Calculated properties

Calculations on AlC2N [R-3m] with DFT (r2SCAN) yield a heat of formation of 0.44 eV/atom.
With SCAN, we obtain for K4CaRhNb4O15 [P4/m] a heat of formation of -2.62 eV/atom.